Within LDA, Cd3PbSn2Se4Te2 (space group C2) (remark: doubtful: it includes the strain energy of another functional's geometry) is found to have an energy of formation of -0.4 eV/atom.